Simulation summary

When Al at the Σ5 (310)[001] symmetric tilt grain boundary in fcc Cu (substituting for Cu 2.7 Å from the boundary plane, one solute atom per 0.81 nm²) is calculated with r2SCAN (remark: this method missed its lab check), the segregation energy from a substitutional site in bulk Cu (negative if bound) is -0.02 eV.